Computed values

Q: What does DFT (PBEsol) give for Be4SeO3 (P-43m) (remark: doubtful)?
A: The mean electronic relative permittivity is 4.249 and the long-wavelength refractive index (mean over directions) is 2.061.

Q: What does TASK give for MnCo3Al2 (P4/mmm)?
A: The net magnetic moment is 0.82 μB per atom.

Q: What does PET-OMAD-S (machine-learned potential) give for RbKSc2S4 (P-6m2)?
A: The elastic constant C44 is 30.79 GPa, the Poisson's ratio (Hill average) is 0.244, the longitudinal speed of sound in a polycrystal is 5.484 km/s, the transverse speed of sound in a polycrystal is 3.192 km/s and the elastic Debye temperature is 371.6 K.

Task: estimate the rVV10 result for In3GaSe3S (Cm) (remark: without LO-TO splitting).
Answer: highest zone-center phonon frequency 263 cm⁻¹